Simulation summary

Formula, Symmetry, System, Theory, Result
Ta2O3F3, R-3m, -, "r²SCAN, from the Fermi surface", average plasma frequency 3.50 eV
CaPdSi3, I4mm, (112) surface, PBEsol, surface energy 1.05 J/m²
SmNiB₄, Cmmm, "(111) surface plane, alternative termination, non-spin-polarized", r²SCAN, surface energy 1.84 J/m²
Cs₂CaCdF₆, Fm-3m, -, "a learned potential, Reuss's bound at 300 K, on a structure that the potential relaxed and DFT didn't", Reuss-averaged bulk modulus BR at 300 K (ML potential) 58.3 GPa